Computed values

Crystal & Space group & System & observed & Method & Remark & Result \\
\hline
PbHg$_{2}$MgTe$_{4}$ & I-4 & - & - & DFT-PBEsol & - & formation energy -0.3 eV per atom \\
MgLiCuSnS4 & I-4 & - & - & DFT-HSE06 & - & highest Γ-point phonon frequency of the simulation cell 374.7 cm^-1; ΔH$_{mix}$ relative to MgCu$_{2}$SnS$_{4}$ (I-42m) and MgLi$_{2}$SnS$_{4}$ (I-42m) 1.133 meV/atom \\
NaLa$_{2}$TaS$_{3}$O$_{3}$ & Pc & - & - & DFT-r2SCAN & - & mean atomic volume 20 Å³ per atom \\
antiperovskite Sr3SnO & Pm-3m & -1.2% biaxial strain in the (001) plane & - & DFT (LDA) & - & strain energy 3.009 meV/atom; half-trace of the in-plane stress tensor (compression negative) -1.569 GPa \\
Rb2LaYTe4 & P2/m & - & - & DFT-r2SCAN & - & average high-frequency dielectric constant 5.568; zero-frequency electronic refractive index (directional average) 2.360 \\
GaSb3Se4Te2 & R3m & -0.8% biaxial strain in the (0001) plane & - & BEEF-vdW & - & mean atomic volume 30 Å³ per atom \\
Rb$_{2}$La$_{2}$SSe$_{3}$ & P3m1 & - & - & vdW-DF-cx & - & directionally averaged hole effective mass (harmonic mean) 0.822 mₑ \\
Rb2AuAs & Cmcm & on the lattice of Cs2AuAs & - & DFT-HSE06 & - & calculated lowest direct bandgap 1.233 eV \\
MgInF6 & Fm-3m & - & - & DFT-PBEsol & - & formation energy -2.4 eV per atom \\
ZnIn2SiO6 & R3 & - & - & RPA@r2SCAN & - & formation energy -2.1 eV per atom \\
CaZnAgIn & F-43m & - & - & PET-OMAD-S (machine-learned potential) & - & formation energy -0.3 eV per atom \\
NbIr & P4/mmm & - & NbIr (phase not stated): band gap = 0 eV (a metal, no gap) & DFT-HSE06 & - & calculated electronic band gap 0.0 eV \\
HfGeO$_{4}$ & Cmmm & - & - & PBEsol on HSE06 bands+SOC & - & electron mobility averaged over all directions at room temperature 207.9 cm2/V·s; mean electron mobility in the plane of strain at room temperature 172.9 cm2/V·s; μ$_{e}$,⊥(300 K) along the strain-plane normal 278.1 cm2/V·s \\
Sn2PbSi5 & P-42m & - & - & DFT-HSE06 & - & mean atomic volume 26 Å³ per atom \\
Al$_{3}$BP$_{3}$As & Pmm2 & ε$_{biax}$ = +1.5% in the (001) plane & - & DFT-PBEsol & - & min. optical phonon freq. at Γ (imag. as negative) 90.76 cm^-1 \\
Rb$_{3}$Cr$_{3}$Se$_{2}$S$_{4}$ & P1 & - & - & DFT-r2SCAN & - & highest Γ-point phonon frequency of the simulation cell 316.8 cm^-1; maximum spin magnetic moment on a single atom 3.021 μ_B; ΔH$_{mix}$ relative to RbCrSe$_{2}$ (R3m) and RbCrS$_{2}$ (R3m) 9.044 meV/atom \\
CsRbLi$_{2}$Te$_{2}$ & P4mm & - & - & DFT-r2SCAN & - & electron effective mass 0.27 mₑ \\
Ba$_{2}$SrIn$_{2}$ & P-3m1 & - & - & DFT-HSE06 & - & near-Fermi-level density of states (DOS, window half-width ≈ 0.2 eV) 0.473 states/eV per atom; G$_{VRH}$ 7.40 GPa; VRH-averaged elastic modulus E 19.35 GPa; c$_{11}$ 26.42 GPa; c$_{12}$ 16.64 GPa; c$_{13}$ 7.37 GPa \\
MnO & Cmc2$_{1}$ & - & MnO (Fm-3m): ordered moment = 5 μB (for Mn, neutron diffraction) & HSEsol & doubtful: it relaxed to a cell whose proportions differ from the given one's by over 8% & maximum spin magnetic moment on a single atom 4.168 μ_B \\
BaSr$_{3}$Hf$_{4}$O$_{12}$ & P4/mmm & - & - & DFT-PBEsol & - & G$_{VRH}$ 105.9 GPa; VRH-averaged elastic modulus E 264.4 GPa; c$_{11}$ 368.9 GPa; c$_{12}$ 79.33 GPa; c$_{13}$ 78.31 GPa \\
MgCdHgMnO$_{4}$ & Cm & - & - & DFT-PBEsol & not the ground state & formation energy -1.3 eV per atom \\
CsRbH$_{2}$S$_{2}$ & Pm & ε$_{biax}$ = +1.5% in the (100) plane & - & PET-OMat-S (machine-learned potential) & - & strain energy 0.766 meV/atom; half-trace of the in-plane stress tensor (compression negative) 0.271 GPa \\
Zr$_{2}$GeN & P6$_{3}$/mmc & - & - & PET-OMat-S (machine-learned potential) & - & mean atomic volume 16 Å³ per atom \\
ZnSiPSb & I2$_{1}$2$_{1}$2$_{1}$ & - & - & DFT-HSE06 & - & calculated electronic band gap 1.1 eV \\